Calculations on I-Cu2MoS4 in I-42m, No. 121 with r2SCAN+rVV10 yield an E(VB) − E(VB−1) of 0.00 eV. With DFT (r2SCAN), we obtain for BaLa2MgO5 in Immm, No. 71 an E(VB) − E(VB−1) of 0.17 eV. With DFT (r2SCAN), we obtain for YAlCO in R-3m, No. 166 an E(VB) − E(VB−1) of 0.00 eV. Calculations on Ca2H3I in P-3m1, No. 164 with DFT (r2SCAN) yield an E(VB) − E(VB−1) of 2.30 eV.